Computed values

Calculations on Hf$_{2}$N$_{5}$Zr$_{3}$ [R$\bar{3}$m, No. 166] (-0.5% uniaxial strain along [010]) with PBE yield a mean strain normal to the load axis of 0.122 %.
Calculations on Al$_{4}$SSe$_{2}$Te [P3m1, No. 156] with PBE+D3(BJ) yield an electron effective mass m* of 0.45 mₑ.
With PBEsol, we obtain for GeHf$_{2}$O$_{8}$Si [I$\bar{4}$, No. 82] (+2.4% biaxial strain in the (110) plane) (remark: doubtful) an electron effective mass m* of 1.10 mₑ.
Calculations on Al$_{2}$B$_{2}$N$_{3}$Sb [Pmm2, No. 25] with rev-vdW-DF2 (remark: without LO-TO splitting) yield a highest-frequency Γ mode without LO–TO splitting of 1396 cm-1.
With PBEsol, we obtain for Mg$_{2}$SSe [R$\bar{3}$m, No. 166] (+2.4% biaxial strain in the (11-20) plane) a lowest optical phonon frequency at Γ (imaginary shown as negative) of 115.4 cm-1.
With PBE+rVV10L, we obtain for ReSTe [P$\bar{6}$m2, No. 187] a D(E$_{F}$) of 0.797 states/eV per atom, a spin polarization ratio near the Fermi energy of 12.73 % and a highest spin magnetic moment among all atomic sites of 0.345 μ_B.
With LDA, we obtain for CdPbSSe [P3m1, No. 156] a harmonic average of the effective mass of holes over crystal directions of 0.628 mₑ.
Calculations on Hg$_{2}$STe [P3m1, No. 156] with PET-OMat-S (machine-learned potential) yield a volume of 32 Å^3/atom.
Calculations on GeSc$_{2}$Te$_{4}$ [I$\bar{4}$m2, No. 119] (+0.8% biaxial strain in the (001) plane) with PBEsol yield a cell parameter a of 5.878 Å, a c of 11.52 Å, a volumetric mass density of 5.616 g/cc, a mean NN distance of 2.878 Å, a shortest Sc–X distance (X in the first shell) of 2.845 Å and a distance from scandium to the furthest atom in its first coordination sphere of 2.939 Å.
With PBE, we obtain for LaO$_{3}$Y [P3m1, No. 156] (-3.6% biaxial strain in the (11-20) plane) a (11$\bar{2}$0) out-of-plane strain of 3.849 %.
With PBE+D3(BJ), we obtain for Nb$_{4}$Se$_{5}$Te$_{3}$ [P3m1, No. 156] a volumetric mass density of 7.005 g/cc, a mean NN distance of 2.660 Å, a cell parameter a of 3.483 Å, a c of 25.92 Å and a ⟨d$_{NN}$⟩ (Nb site, 6-fold coordination) of 2.669 Å.
With GFN1-xTB (tight binding), we obtain for S$_{6}$W$_{2}$Zr [P3m1, No. 156] (-0.5% biaxial strain in the (0001) plane) an electronic density of states near the Fermi level (within about 0.2 eV) of 0.141 states/eV per atom, a strain energy per atom of 0.585 meV per atom and an average in-plane stress (tensile positive) of -1.068 GPa.
Calculations on Cd$_{2}$SeTe [P3m1, No. 156] with SevenNet-0 (machine-learned potential) yield a C$_{44}$ of 9.33 GPa, a polycrystalline Poisson's ratio ν (Hill average) of 0.383, a longitudinal sound velocity v$_{l}$ (polycrystalline) of 2.997 km s⁻¹, an isotropic aggregate V$_{S}$ of 1.306 km s⁻¹ and an elastic Debye temperature θ$_{D}$ of 136.7 K.
Calculations on F$_{2}$Na$_{4}$SrTe$_{2}$ [P4/mmm, No. 123] with r2SCAN+D3(BJ) yield a calculated smallest direct gap of 1.100 eV.
With HSE06@PBE, we obtain for HfO$_{4}$Sn [P$\bar{4}$2$_{1}$m, No. 113] (-1.5% uniaxial strain along [110]) a calculated smallest direct gap of 4.500 eV.
Calculations on a 2D slab of In$_{2}$S$_{4}$Zn (+1.2% biaxial strain in its plane) with PET-MAD-S 1.6 (machine-learned potential) yield a lowest optical phonon frequency at Γ (imaginary shown as negative) of 18.10 cm-1.
Calculations on Li$_{2}$MgPb [Fm$\bar{3}$m, No. 225] with LDA (remark: doubtful: it includes the strain energy of another functional's geometry) yield a formation energy from the elements of -0.3 eV atom⁻¹.
Calculations on Hf$_{2}$Nb [P$\bar{3}$m1, No. 164] (at 1 GPa) with PBE yield a cell parameter a of 3.206 Å, a c of 14.22 Å, a volumetric mass density of 11.80 g/cc, a mean NN distance of 2.934 Å, a shortest Hf–X distance (X in the first shell) of 2.974 Å and a distance from hafnium to the furthest atom in its first coordination sphere of 3.206 Å.
Calculations on C$_{4}$Si$_{3}$Ti [P$\bar{4}$m2, No. 115] (+2.4% uniaxial strain along [001]) with HSE06 yield a calculated energy gap of 1.8 eV.
Calculations on Al$_{2}$LaO$_{6}$Y [P4/mmm, No. 123] (+1.6% uniaxial strain along [001]) with SevenNet-l3i5 (machine-learned potential) yield a volume of 11 Å^3/atom.
Calculations on GePb$_{4}$Sn$_{3}$ [P$\bar{4}$3m, No. 215] with r2SCAN yield an electronic density of states near the Fermi level (within about 0.2 eV) of 0.166 states/eV per atom.
With PW91, we obtain for CaO$_{4}$Zn$_{3}$ [Pmm2, No. 25] (remark: doubtful: it includes the strain energy of another functional's geometry) a total-energy difference E − E(ordered I$\bar{4}$2m) of 12.84 meV per atom.
Experimentally, Ge2LaPd2 (I4/mmm) has a = 4.338, c = 10.063 Å (CeAl2Ga2 type). With r2SCAN, we obtain for Ge$_{2}$LaPd$_{2}$ [I4/mmm, No. 139] a cell parameter a of 4.384 Å, a c of 10.13 Å, a volumetric mass density of 8.480 g/cc, a mean NN distance of 2.689 Å, a shortest La–X distance (X in the first shell) of 3.345 Å and a distance from lanthanum to the furthest atom in its first coordination sphere of 3.349 Å.
Calculations on N$_{3}$RuWZr [P$\bar{6}$, No. 174] with r2SCAN yield an electronic density of states near the Fermi level (within about 0.2 eV) of 0.693 states/eV per atom.